With GGA-PBEsol, we obtain for the (100) facet of Ta3W3Mo2 (Immm) (8.0 Å slab) a surface energy γ of 3.88 J/m².
Calculations on Zr5In3 (Fmmm) with GGA-PBEsol yield a min. optical phonon freq. at Γ (imag. as negative) of 63.98 cm-1.
With MS0, we obtain for PtPd4Se8 (R-3m) a density of states N(E) averaged over approximately E_F ± 0.4 eV of 0.349 states/eV per atom.
Calculations on Ga replacing Si in ZrNi2Si2 (I4/mmm) (doped with 25% gallium) with r²SCAN yield a density of states N(E) averaged over approximately E_F ± 0.4 eV of 0.648 states/eV per atom.
With LDA, we obtain for a neutral Ir vacancy in IrRhNiAl3 (P3m1) (supercell of 36 atoms) a density of states N(E) averaged over approximately E_F ± 0.4 eV of 0.453 states/eV per atom.
Calculations on ReGe5N6O3 (P1) (mid pair) with PBE0 yield a calculated energy gap between occupied and unoccupied states of 2.485 eV, a total spin moment per cell of 2 μ_B and a largest single-site spin moment (m_max) of 0.462 μ_B.
Calculations on Sn substituting for As (site 4 of 6) in InAl4BAs6 (P3m1) (1 in 24) with PBE0-1/3 yield a calculated energy gap between occupied and unoccupied states of 0.000 eV.
With GGA-PBEsol, we obtain for a neutral Al vacancy (site 4 of 4) in SrAl6HfO12 (C2) (supercell of 40 atoms) (remark: doubtful: the cell isn't fully relaxed) a total spin moment per cell of 3 μ_B and a largest single-site spin moment (m_max) of 0.421 μ_B.